Calculated properties

crystal; space group; system; functional; result
Ti₇Cr₆(101̄1) surface; R3̄m, rhombohedral; 8.2 Å film; r²SCAN; "mean distance to the nearest neighbour 2.434 Å; distance between the film's outermost nuclei 7.535 Å; shortest distance between two atoms 1.948 Å"
Pt₂B; -; (010) surface slab, about 8 Å thick, with Ni for the outermost Pt; GGA-PBEsol; "mean distance to the nearest neighbour 2.072 Å; height between the outermost atoms 6.304 Å; distance from a replaced site to the nearest atom of the rest of the film 2.006 Å"
Hf₂IrPd; -; (001) surface slab, about 9 Å thick (on the ordered crystal's own axes), with Co for the outermost Ir; GGA-PBEsol; "mean distance to the nearest neighbour 2.597 Å; height between the outermost atoms 6.553 Å; distance from a replaced site to the nearest atom of the rest of the film 2.515 Å"
Ca₂Cu₃(112̄0) surface; P3̄m1, trigonal; 8.2 Å film; r²SCAN; "mean distance to the nearest neighbour 2.561 Å; distance between the film's outermost nuclei 6.117 Å; shortest distance between two atoms 2.386 Å"
MoPd5; P-62m; (10-10) surface, 8.3 Å film; r²SCAN; "mean distance to the nearest neighbour 2.690 Å; distance between the film's outermost nuclei 6.804 Å; shortest distance between two atoms 2.660 Å"
Sr₂Cu₆As₅(101) surface; I4/mmm, tetragonal; 12.4 Å film; r²SCAN; "mean distance to the nearest neighbour 2.528 Å; distance between the film's outermost nuclei 12.24 Å; shortest distance between two atoms 2.357 Å"
TiNi2Si2; P4/nmm; (100) surface, 7.1 Å film; r²SCAN; "mean distance to the nearest neighbour 2.307 Å; distance between the film's outermost nuclei 5.642 Å; shortest distance between two atoms 2.205 Å"
Nb2W5; R-3m; (10-11) surface, 7.6 Å film; r²SCAN; "mean distance to the nearest neighbour 2.640 Å; distance between the film's outermost nuclei 6.503 Å; shortest distance between two atoms 2.504 Å"
TiSn₂TaS₈; P2/m, monoclinic; 2D sheet, 3 layers; r2SCAN+D3(BJ); "mean distance to the nearest neighbour 2.469 Å; height between the outermost atoms 14.62 Å; mean spacing of the layers 5.819 Å"
MgY₂S₃; -; (100) surface slab, about 8 Å thick ({110} on the underlying cubic axes), with Dy for the outermost Y; GGA-PBEsol; "mean distance to the nearest neighbour 2.601 Å; height between the outermost atoms 6.010 Å; distance from a replaced site to the nearest atom of the rest of the film 2.672 Å"
YPd₂Ga(100) surface; Pnma, orthorhombic; 3.6 Å film; r²SCAN; "mean distance to the nearest neighbour 2.592 Å; distance between the film's outermost nuclei 2.237 Å; shortest distance between two atoms 2.519 Å"
Pd₂AgGa; -; (110) surface slab, about 8 Å thick, with Cd for the outermost Ag; GGA-PBEsol; "mean distance to the nearest neighbour 2.603 Å; height between the outermost atoms 6.678 Å; distance from a replaced site to the nearest atom of the rest of the film 2.844 Å"
BeGeN₂(100) surface; Pna2₁, orthorhombic; 12.9 Å film; HSE; "mean distance to the nearest neighbour 1.728 Å; distance between the film's outermost nuclei 11.07 Å; shortest distance between two atoms 1.562 Å"
Ti₃Ru(010) surface; Cmcm, orthorhombic; 17.7 Å film; r²SCAN; "mean distance to the nearest neighbour 2.618 Å; distance between the film's outermost nuclei 15.48 Å; shortest distance between two atoms 2.554 Å"
Ir2CuO6; P42/mnm; (100) surface, 8.9 Å film; r²SCAN; "mean distance to the nearest neighbour 1.905 Å; distance between the film's outermost nuclei 8.861 Å; shortest distance between two atoms 1.820 Å"
Ag₂GeTe₃(110) surface; Cmc2₁, orthorhombic; 6.6 Å film; HSE; "mean distance to the nearest neighbour 2.592 Å; distance between the film's outermost nuclei 5.007 Å; shortest distance between two atoms 2.490 Å"